Simulation summary

With r2SCAN+rVV10, we obtain for fluorinated α-Al2O3(0001), with 15.3 bridging F per nm², after adsorbing 2.9 HF per nm² (1.37 nm² cell) (remark: a rebuilt layer, which a real surface needn't reach) a mean length of the intact back bonds to O before the modification (surface Al bonded to 1 F of the added atoms) of 1.919 Å and a mean length of the intact back bonds to O after the modification (surface Al bonded to 1 F of the added atoms) of 1.909 Å.